{"compound": "rhombohedral Tl4Ba3O5", "space_group": "R3m", "method": "r2SCAN+rVV10", "volume [Å³/atom]": 21.7}
{"compound": "rhombohedral TlInO2", "space_group": "R-3m", "method": "r2SCANh", "theoretical Eg (direct) [eV]": 2.08, "mass density [g/cm^3]": 9.51}